Simulation summary

compound & symmetry & system & theory & remark & result & experiment \\
\hline
GaP & - & Se_Ga, substitution level 1/16 & r2SCAN meta-GGA & - & calculated widest band gap in the vicinity of the Fermi level 0.493 eV; calculated energy gap between occupied and unoccupied states 0.396 eV & undoped GaP (F-43m): band gap 2.24 eV (300 K) \\
tetragonal TiCoNiCu & P4mm, #99 & - & PET-OMat-S (machine-learned potential) & - & volume 12.2 Å³ per atom & - \\
CrPd3Cu3 & - & film, in (0001) orientation,, around 11 Å in thickness, indices relative to the ordered structure's axes, outermost Cr exchanged for Mn & HISS & - & net magnetization 0.68 μ_B/atom & - \\
tetragonal NpFe4Al8 & I4/mmm, #139 & Si_Al (14-fold site), 6.25% Si substitution & r2SCAN meta-GGA & - & density of electronic states g(E) within roughly 0.4 eV on either side of the Fermi level 0.548 states/eV per atom; spin polarization near the Fermi level -18.46 %; total spin magnetic moment of the cell 19.44 μ_B; largest atomic spin magnetic moment 3.337 μ_B & - \\
tetragonal ordered CdSn0.5Ge0.5As2 & I-42m, #121 & - & r2SCAN meta-GGA & - & enthalpy of formation -0.14 eV/atom & - \\
alpha-SrSiO3 & C2/c, #15 & S_O (site 4 of 5), substitution level 1/18 & HSE06 hybrid DFT & doubtful: it includes the strain energy of another functional's geometry & ΔE_sub 3.13 eV & - \\
Sn2GeSi & Ama2 & (100) surface, 8.5 Å film, hydrogen-capped & r2SCAN meta-GGA & - & calculated band gap 1.11 eV & - \\
orthorhombic Ba4BiI5 (100) surface & Immm, #71 & film thickness 5.2 Å & HSE12s & - & calculated band gap 1.93 eV & - \\
trigonal LuCuZnAs2 (11-20) surface & P3m1, #156 & film thickness 4.0 Å & DFT (PBEsol) & - & electron affinity (EA) 3.46 eV & - \\
GeSbTe3 & - & As substituting for Ge in a sheet, 25% As & HLE17 & doubtful & density of electronic states g(E) within roughly 0.4 eV on either side of the Fermi level 0.542 states/eV per atom & - \\
monoclinic Mn2TiSe4 (010) surface & Cm, #8 & film thickness 7.0 Å & HSE06 hybrid DFT & - & electron affinity (EA) 4.36 eV & - \\
Fe2Ga2S5 & P-3m1 & sheet, 2 layers & rVV10 & not the ground state & WF 4.54 eV & - \\
monoclinic La2Zn2In3 & P21/m, #11 & V_In^{0} (6-fold site), simulation box of 28 atoms & r2SCAN meta-GGA & - & density of electronic states g(E) within roughly 0.4 eV on either side of the Fermi level 0.469 states/eV per atom & - \\
hexagonal Sc3Pd2In3 (10-10) surface & P-62m, #189 & film thickness 6.4 Å & r2SCAN+rVV10+SOC & - & density of electronic states g(E) within roughly 0.2 eV on either side of the Fermi level 0.822 states/eV per atom & - \\
monoclinic CsLiCd3O4 & Cm, #8 & - & MACE-MPA-0 (machine-learned potential) & - & lowest zone-centre optic mode frequency (negative when imaginary) 47.45 1/cm & - \\
trigonal HgSnS (11-20) surface & P3m1, #156 & film thickness 9.9 Å & DFT-LDA & - & ionization energy 5.04 eV & - \\